Task: estimate the DFT (r2SCAN) result for B4NPAs2 (P-4m2).
Answer: formation energy -0.1 eV atom⁻¹

Task: estimate the DFT-PBEsol result for rhombohedral MoPt4 (R-3m, #166).
Answer: formation energy -0.1 eV atom⁻¹

Q: What does r²SCAN+rVV10 give for cubic perovskite TlNiF3 (Pm-3m) (remark: not the ground state)?
A: The formation energy is -2.1 eV atom⁻¹.

Task: estimate the hybrid DFT (HSE06) result for monoclinic BaSnCuSe3 (P2_1/m, #11) (remark: doubtful: it includes the strain energy of another functional's geometry).
Answer: formation energy -1.0 eV atom⁻¹

Q: What does hybrid DFT (HSE06) give for monoclinic SrAg2GeS3Se (P2, #3)?
A: The formation energy is -0.8 eV atom⁻¹.

Task: estimate the DFT (LDA) result for hexagonal In3CuAl3Ge2 (P-62m, #189) (remark: doubtful: it includes the strain energy of another functional's geometry).
Answer: formation energy 0.0 eV atom⁻¹

Q: What does r²SCAN+rVV10 give for monoclinic ZrCrNi4Te6 (Pm, #6) (remark: doubtful)?
A: The formation energy is -0.4 eV atom⁻¹.

Task: estimate the r²SCAN+D3(BJ) result for Sn2PtSe5S (Cm).
Answer: formation energy -0.5 eV atom⁻¹

Task: estimate the DFT (r2SCAN) result for tetragonal Cr3Ni2 (P4/mmm, #123) (remark: doubtful).
Answer: formation energy 0.1 eV atom⁻¹

Task: estimate the DFT-PBEsol result for Pd2CdAuZn (Cmcm).
Answer: formation energy -0.4 eV atom⁻¹

Task: estimate the hybrid DFT (HSE06) result for trigonal Ba3Fe2GeO9 (P-3m1, #164) (remark: doubtful: it includes the strain energy of another functional's geometry).
Answer: formation energy -2.0 eV atom⁻¹

Q: What does DFT-PBEsol give for tetragonal Hf2ZrCo3 (P4/mmm, #123)?
A: The formation energy is -0.4 eV atom⁻¹.